Compound	Space group	Case	Functional	Remark	Formation energy [eV]
Zr3V2C5	R-3m	neutral Zr vacancy (site 1 of 2), 40-atom cell, from the pure elements	PET-OMAD-S (machine-learned potential)	-	8.28
HfTi3Pd2	P4mm	neutral Hf on the Ti site (site 1 of 3), 24-atom cell, from the pure elements	HSE06 hybrid DFT	doubtful: it includes the strain energy of another functional's geometry	0.05